Simulation summary

intermediate local minimum on the potential energy surface for the gas-phase addition RuO4 + BH3 → RuH(O)3(BH2O), singlet, both breaking and forming bonds present by ωB97X-D3(BJ) (ωB97X-V for some structures) -> ΔS with respect to the free reactants at 298 K and 1 bar -131.3 J/(mol K)
α-cristobalite SiO2(101) surface with 4.9 single silanol groups per nm², surface O atom (bonded to H and Si, and to Zr of the adsorbate; level with the adsorbate-free surface's top heavy atom) beside the adsorbed product of the step Zr-O-H* + HfCl4 → Zr-O-HfCl3* + HCl (earlier: ZrCl4 binds at O-H and loses Cl as HCl, then H2O replaces the grafted group's Cl with OH, releasing HCl (three times)), adsorbed at an areal density of 0.61/nm² by r2SCAN+rVV10 (remark: the product may have lower forms) -> O-H bond distance 0.98 angstrom, O-Si bond distance 1.68 angstrom, bond length between surface O and adsorbate Zr 2.30 angstrom
Au [#225], sheared along [001] on (110), cell otherwise free to relax by r2SCAN (remark: this method missed its lab check; in r2SCAN an instability sets in before the peak) -> ideal shear strength τ_max (first peak of true stress vs. strain) 2.12 GPa, theoretical strength as a fraction of the shear modulus (τ_th/μ) 0.089
Ta [#229], Sn_Ta at the (112) CTB, after in-plane rigid-body translation from the ideal configuration by r2SCAN -> Bader charge on Sn at the site closest to the fault plane -0.81 e, nearest-neighbour distance of Sn at the site closest to the fault plane 2.902 angstrom, net atomic charge of Sn from Bader analysis, far from the fault -0.83 e, shortest interatomic distance to Sn at a site far from the fault 2.945 angstrom, relaxation volume Ω_rel in the bulk-like region distant from the fault 2.8 Å³
bixbyite In2O3 [#206], Ga(In)-N(O) pair, q = -1, point group C1 by r2SCAN -> N–Ga bond length at the defect 1.977 angstrom, total spin magnetic moment 0 μB
dissociative electron ionisation of isolated SeO2(OH) (products: SeO2, OH⁺, 2 e⁻) by ωB97M-V//ωB97X-D3(BJ) (remark: not checked against measurements) -> 0 K thermochemical threshold energy 14.02 eV
alpha-Rh2As, r²SCAN geometry by r2SCAN+SOC + Boltzmann transport with a constant mean free path (remark: not checked against measurements) -> orbital contribution to the transverse MR ratio (3-axis avg., B·λ = 100 T·nm) 0.27 %, orbital contribution to the transverse MR ratio (3-axis avg., B·λ = 1000 T·nm) 14 %, orbital Δρ/ρ (B ∥ I, three-axis average, Bℓ = 100 T nm) 0.064 %, orbital Δρ/ρ (B ∥ I, three-axis average, Bℓ = 1000 T nm) 1.8 %
free-standing ZrO2 slab (parent phase: monoclinic P21/c, orientation: (-101), cation layers: 8), under -3% biaxial strain, clean surfaces by PBEsol on r2SCAN+rVV10 geometries (remark: not checked against measurements) -> γ_surf (mean of both faces, relative to the equally strained crystal) 1.33 J/m², energy relative to the unstrained bulk monoclinic (P21/c) phase 390.2 meV per cation, energy of the bulk counterpart under the same strain above the strain-free bulk P21/c phase 44.6 meV per cation, abs. face-to-face vacuum-level offset 0.00 eV
gas-phase reaction CH3C(CH2)NC(CH3)NCCH2 → CH3C(CH2)NCCH3 + CH2CN by a collision-limit estimate on ωB97M(2)//PBE0-D3(BJ) with Lindemann falloff (remark: not checked against measurements) -> log k upper limit (base 10, k in s⁻¹) at 300 °C and 100 Pa N2 -1.8
gaseous Zr(OtBu)4⁺, doublet, cation of: tetrakis(tert-butoxo)zirconium by ωB97X-D3(BJ) -> q_Hirshfeld(Zr) 0.84 e, least positive Hirshfeld charge on one tert-butoxo ligand -0.09 e, most positive Hirshfeld charge on one tert-butoxo ligand 0.41 e, Hirshfeld spin on Zr 0.01, lowest Hirshfeld spin population on one tert-butoxo ligand 0.00, highest Hirshfeld spin population on one tert-butoxo ligand 0.96
C substituting for one Ta atom at a depth of 3.3 Å in Si-terminated TaSi2(10-12), optimized geometry has C off its nominal site by r2SCAN+rVV10 on rescaled rev-vdW-DF2 geometries (remark: the same calculation in rev-vdW-DF2 missed its lab check on pure metals; a host atom moved far off its site) -> ΔE for host + CH4(g) → host with C in place of one Ta + 2 H2(g) + Ta(s) 5.96 eV
gas-phase dissociative electron attachment e⁻ + AlMe2(dmp) → AlMe(dmp) + CH3⁻, dmp: 3-dimethylaminopropyl by B2GP-PLYP-D3(BJ)//ωB97X-D3(BJ) (remark: not checked against measurements) -> 0 K thermochemical threshold energy 3.65 eV